At the EAM (force field) level, the (110) surface of Ni₂AgCu₅ (No. 25) (6.2 Å thick film) shows a surface energy of 1.39 J/m2.
At the HSE level, the (100) surface of SrHF (P4/nmm) (14.3 Å film) shows a surface energy of 0.52 J/m2.
At the HISS level, the (100) surface of TiCo₂Al (No. 44) (9.2 Å thick film) (remark: doubtful: it includes the strain energy of another functional's geometry) shows a surface energy of 2.71 J/m2.
At the rev-vdW-DF2 level, the (001) surface of HfTiAuN (No. 63) (8.6 Å thick film) (remark: doubtful: it includes the strain energy of another functional's geometry) shows a surface energy of 2.00 J/m2.
According to MACE-MPA-0 (machine-learned potential), the (010) surface of NiCu₂Sn₄ (No. 12) (4.1 Å thick film) has a surface energy of 0.66 J/m2.
At the GGA-PBEsol level, the (112̄0) surface of Mg₂CdZn₂Se₅ (No. 160) (8.2 Å thick film) shows a surface energy of 0.40 J/m2.
According to HSE, the (100) surface of LaSnSe (No. 129) (8.4 Å thick film) (remark: doubtful: it includes the strain energy of another functional's geometry) has a surface energy of 0.81 J/m2.
According to vdW-DF-C09, the (010) surface of RbGeF2Cl (P21/m) (18.0 Å film) (remark: doubtful: it includes the strain energy of another functional's geometry) has a surface energy of 0.29 J/m2.
At the GGA-PBEsol level, the (010) surface of LaCrOSe₂ (No. 12) (7.7 Å thick film) shows a surface energy of 1.03 J/m2.
At the r²SCAN level, the (100) surface of Hf₃In₄ (No. 127) (15.2 Å thick film) shows a surface energy of 1.44 J/m2.
According to r²SCAN, the (010) surface of Au6Ag5Sn (C2/m) (8.7 Å film) has a surface energy of 0.99 J/m2.
At the r²SCAN level, the (001) surface of HfTiSi₂O₈ (No. 71) (9.6 Å thick film) shows a surface energy of 1.44 J/m2.